First-principles data

Mo(CO)6 adsorbed on the bare (110) facet of W, undissociated, 0.88 molecules/nm²
functional: vdW-DF2
remark: at best metastable, as a reacted form is lower in r2SCAN+rVV10
shortest bond from adsorbate C to surface W: 2.18 Å